N segregated to the coincidence interface between Mo(110) and TiN(001) (1 solute per 0.84 nm², 12:10 surface unit cell match, twist angle 26.2°, TiN strain -1.9% and -4.1%) was studied in RPBE (remark: not checked against measurements; an idealized interface, with no sites tried inside the TiN), where its segregation energy from an interstitial site in bulk Mo (negative if bound) (most stable site) equals -2.12 eV. Within r2SCAN+rVV10, a free-standing (100) film of 6 cation layers cut from θ (C2/m) Al2O3 (indexed on a 11.8 × 2.9 × 5.6 Å cell, 2×1 cell, with 1 H2O taken up on each face per 33 Å² cell) (remark: not checked against measurements; sensitive to the arrangement of H; the k-mesh can miss a band edge) is found to have an electron affinity (from the bulk band edge, mean of both faces) of 0.21 eV. Within optB88-vdW//r2SCAN+rVV10, the reaction [CH3S]* + Ru(EtCp)2 → EtCp* + [CH3S]Ru(EtCp) (Ru(EtCp)2 = bis(ethylcyclopentadienyl)ruthenium) at a full inhibitor layer of methanethiol (bound by MeSH → CH3S* + ½ H2; 6.3 per nm²), less one molecule per cell, on clean Ru(0001) surface (surface cell area 1.57 nm²) (remark: not checked against measurements) is found to have a reaction energy (from the separated reactants to the separated products) of 3.51 eV. Within BEEF-vdW on rescaled rev-vdW-DF2 geometries, a layer of atomic H on the Si-terminated tetragonal MoSi2(112) surface (H coverage of 9.7 atoms/nm²) (remark: the same calculation in rev-vdW-DF2 missed its lab check on pure metals) is found to have a mean adsorption energy per H atom (H taken from gaseous ½ H2, negative if exothermic) of -0.26 eV.